Simulation summary

PBE gives hexagonal Mo1 Ru1 (space group No. 187) a density of states within about 0.2 eV of the Fermi level of 0.924 states/eV per atom and a mean Fermi velocity of 4.934 10⁵ m/s. PBEsol predicts that tetragonal Hf1 N2 Zr1 (space group No. 123) has a density of states within about 0.2 eV of the Fermi level of 0.310 states/eV per atom and a mean Fermi velocity of 10.22 10⁵ m/s. PBE gives tetragonal Co1 Cu1 Ni1 Ru1 (space group No. 119) a density of states within about 0.2 eV of the Fermi level of 1.382 states/eV per atom and a mean Fermi velocity of 2.084 10⁵ m/s. PBE predicts that the (10-10) rhombohedral Co1 Rh1 surface (space group No. 166) (6.1-Å-thick slab) has a density of states within about 0.2 eV of the Fermi level of 1.581 states/eV per atom, a spin polarisation near the Fermi level of -32.59 % and a largest spin moment on one atom of 2.020 μB. PBEsol gives a (110) film of Ni1 Zn1 (about 8 Å thick, with mercury in place of the outermost zinc) a density of states within about 0.2 eV of the Fermi level of 0.611 states/eV per atom. r2SCAN predicts that hexagonal zirconium nitride (space group No. 194) has a density of states within about 0.2 eV of the Fermi level of 0.251 states/eV per atom and a mean Fermi velocity of 4.766 10⁵ m/s. r2SCAN gives the (10-10) surface of CoNi2Al3 (space group P-3m1) (10.5 Å film) a density of states within about 0.2 eV of the Fermi level of 0.631 states/eV per atom. r2SCAN predicts that the (11-20) rhombohedral Hf4 N3 surface (space group No. 160) (8.0-Å-thick slab) has a density of states within about 0.2 eV of the Fermi level of 0.445 states/eV per atom. PBE gives the (010) orthorhombic Fe3 Pd1 surface (space group No. 65) (8.4-Å-thick slab) a density of states within about 0.2 eV of the Fermi level of 0.816 states/eV per atom, a spin polarisation near the Fermi level of -54.10 % and a largest spin moment on one atom of 2.864 μB. r2SCAN predicts that a (0001) film of vanadium disilicide (with a thickness of about 10 Å) has a density of states within about 0.2 eV of the Fermi level of 0.398 states/eV per atom, a spin polarisation near the Fermi level of -8.92 % and a largest spin moment on one atom of 1.404 μB. WC gives the (0001) surface plane of karelianite (vanadium sesquioxide) (7.2-Å-thick slab) a density of states within about 0.2 eV of the Fermi level of 0.543 states/eV per atom, a spin polarisation near the Fermi level of 92.38 % and a largest spin moment on one atom of 2.039 μB. r2SCAN gives the (100) monoclinic Al8 Co3 surface (space group No. 12) (4.0-Å-thick slab) a density of states within about 0.2 eV of the Fermi level of 0.920 states/eV per atom. PBE gives the (0001) surface of MoGaSi (space group P3212) (6.6 Å film) a density of states within about 0.2 eV of the Fermi level of 0.823 states/eV per atom. RPBE gives trigonal Ni1 Pt1 Si1 (space group No. 156) a density of states within about 0.2 eV of the Fermi level of 0.399 states/eV per atom. LDA predicts that the (010) orthorhombic Ge1 Si5 W3 surface (space group No. 42) (20.5-Å-thick slab) has a density of states within about 0.2 eV of the Fermi level of 0.365 states/eV per atom. LDA gives the (001) B20 manganese monosilicide surface (4.5-Å-thick slab) a density of states within about 0.2 eV of the Fermi level of 0.686 states/eV per atom, a spin polarisation near the Fermi level of -30.88 % and a largest spin moment on one atom of 2.795 μB. LDA predicts that the (11-20) CuPt-ordered InGaSb2 surface (space group No. 160) (6.6-Å-thick slab) has a density of states within about 0.2 eV of the Fermi level of 0.087 states/eV per atom. PBE predicts that the (101) CuAl2-type AgIn2 surface (8.9-Å-thick slab) (remark: doubtful) has a density of states within about 0.2 eV of the Fermi level of 0.353 states/eV per atom. r2SCAN gives the (010) orthorhombic Mo2 Ta2 W1 surface (space group No. 69) (4.6-Å-thick slab) a density of states within about 0.2 eV of the Fermi level of 1.136 states/eV per atom. PBEsol gives the (11-20) surface of TaNbC2 (space group R-3m) (7.9 Å film) a density of states within about 0.2 eV of the Fermi level of 0.516 states/eV per atom. r2SCAN gives a (100) film of osmium diantimonide (about 9 Å thick, with phosphorus in place of the outermost antimony) a density of states within about 0.2 eV of the Fermi level of 0.442 states/eV per atom. LDA gives EuAl4 (space group I4/mmm) (remark: doubtful) a density of states within about 0.2 eV of the Fermi level of 0.402 states/eV per atom and a spin polarisation near the Fermi level of 28.06 %. PBEsol predicts that the (11-20) delafossite PtCoO2 surface (8.4-Å-thick slab) has a density of states within about 0.2 eV of the Fermi level of 0.554 states/eV per atom. r2SCAN+SOC predicts that a (100) film of TaWGe2Si2 (about 8 Å thick (on the ordered crystal's own axes), with Sn for the outermost Ge) has a density of states within about 0.2 eV of the Fermi level of 0.518 states/eV per atom.